Al (space group Fm-3m), cleavage through a sheet of Ir on Al sites in the (111) plane, 3.63 Ir per nm² or 1 per 4 primitive cells of the plane, neutral cell, cut between atomic planes 2.30 Å apart; r²SCAN (remark: not checked against measurements); relaxed work of separation (both faces together) 2.02 J/m²
cubic copper (space group Fm-3m, #225), (111) cleavage with Y replacing Cu atoms at the fracture plane, 4.52 Y per nm² or 1 per 4 primitive cells of the plane, neutral cell, cut between atomic planes 2.06 Å apart; PBEsol on rescaled r2SCAN geometries (remark: not checked against measurements); relaxed work of separation (both faces together) 1.781 J/m²
cubic sodium chloride (space group Fm-3m, #225), cleavage along the (211) plane, with a stepped cut in a cell of 7.92 × 9.69 Å; HSE06 on r2SCAN geometries (remark: not checked against measurements); relaxed work of separation (both faces together, for the lowest structure found in r2SCAN) 0.754 J/m²
cubic titanium nitride (space group Fm-3m, #225), cleavage along the (311) plane, with a stepped cut in a cell of 5.18 × 5.98 Å at 107°; RPBE on rescaled r2SCAN geometries (remark: not checked against measurements); relaxed work of separation (both faces together, for the lowest structure found in r2SCAN) 3.79 J/m²
hexagonal cobalt (space group P6_3/mmc, #194), (0001) cleavage with As replacing Co atoms at the fracture plane, 4.78 As per nm² or 1 per 4 primitive cells of the plane, neutral cell, cut between atomic planes 1.98 Å apart; RPBE on rescaled PBEsol geometries (remark: not checked against measurements); relaxed work of separation (both faces together) 2.80 J/m²
Be (space group P63/mmc), cleavage on the (10-10) plane, cut between atomic planes 1.31 Å apart; RPBE on rescaled r2SCAN geometries (remark: not checked against measurements); relaxed work of separation (both faces together, in the 1×1 cell) 3.53 J/m²; rigid work of separation (both faces together, unrelaxed) 3.69 J/m²; peak traction (in rigid separation, estimated at r2SCAN's peak opening) 31.4 GPa